Computed values

Within DD-PBE0 on HSE06 geometries, hafnium in an interstitial position in diamond cubic Si [Fd-3m] (charge 0, spin 1, about C3v symmetry, nucleus: Si with 4 Si at 2.35 to 2.36 Å, 5.95 Å from the atom with the most spin, mean of 6 alike) (remark: the ground state is unsure; sensitive to the k-mesh; the isotropic part lacks core polarization) is found to have a ²⁹Si a_iso of -7.07 MHz and an axial spin-dipolar term b of the ²⁹Si A-tensor (A∥ = a_iso + 2b) of -0.41 MHz.